Computed values

At the MACE-MPA-0 (machine-learned potential) level, Ni3Cu3Sn2 [R-3m] shows a softest optical mode frequency at q = 0 (negative if unstable) of 57.21 1/cm.
According to r²SCAN, cubic SrSnO3 has a softest optical mode frequency at q = 0 (negative if unstable) of 85.72 1/cm.
At the GGA-PBE level, RbMg2AsS [I-4m2] shows a softest optical mode frequency at q = 0 (negative if unstable) of 46.78 1/cm.
According to GGA-PBEsol, Sc3Al2InN6 [C2/m] (on the lattice of Sc3Al2GaN6) has a softest optical mode frequency at q = 0 (negative if unstable) of 27.77 1/cm.
At the SevenNet-l3i5 (machine-learned potential) level, cuprite-type Ag2O [Pn-3m] shows a softest optical mode frequency at q = 0 (negative if unstable) of 42.98 1/cm.
At the PET-MAD-S 1.6 (machine-learned potential) level, Li2SrCdSb2 [Pmc21] shows a softest optical mode frequency at q = 0 (negative if unstable) of 38.40 1/cm.
At the SevenNet-l3i5 (machine-learned potential) level, MgCuP [Pnma] (+1% (100) biaxial strain) shows a softest optical mode frequency at q = 0 (negative if unstable) of 66.64 1/cm.
According to PET-OMat-S+D3(BJ) (machine-learned potential), SiSe2 [P3121] (-0.5% (0001) biaxial strain) has a softest optical mode frequency at q = 0 (negative if unstable) of 35.08 1/cm.
At the Stillinger-Weber (force field) level, a sheet of Mo2Te3S (+4.8% biaxial strain in its plane) shows a softest optical mode frequency at q = 0 (negative if unstable) of 90.84 1/cm.
According to PET-OMAD-S (machine-learned potential), Mo3NbN4 [Cmmm] has a softest optical mode frequency at q = 0 (negative if unstable) of -321.6 1/cm.
According to EAM (force field), Co3Pd [P-6m2] has a softest optical mode frequency at q = 0 (negative if unstable) of 77.46 1/cm.
At the GGA-PBEsol level, Ba2CaWO6 [I4/m] (+1.2% (110) biaxial strain) shows a softest optical mode frequency at q = 0 (negative if unstable) of 41.42 1/cm, an average ε∞ of 4.565 and a static refractive index n(0) averaged over directions of 2.137.